{"compound": "Sr3MgTa2O9", "space_group": "P-3m1", "method": "r2SCAN", "remark": "has imaginary modes", "most imaginary phonon frequency [cm-1]": -132, "highest phonon frequency [cm-1]": 884, "highest longitudinal phonon frequency at gamma [cm-1]": 880}
{"compound": "Ba4SrFe5O15", "space_group": "P4/mmm", "method": "r2SCAN+U", "remark": "has imaginary modes", "most imaginary phonon frequency [cm-1]": -50}
{"compound": "CoO2H", "space_group": "R-3m", "method": "r2SCAN+U", "remark": "has imaginary modes", "most imaginary phonon frequency [cm-1]": -859, "highest phonon frequency [cm-1]": 1856, "highest longitudinal phonon frequency at gamma [cm-1]": 1856}
{"compound": "SrCa6O(PO4)4", "space_group": "R-3m", "method": "r2SCAN", "remark": "has imaginary modes", "most imaginary phonon frequency [cm-1]": -74, "highest phonon frequency [cm-1]": 1147, "highest longitudinal phonon frequency at gamma [cm-1]": 1147}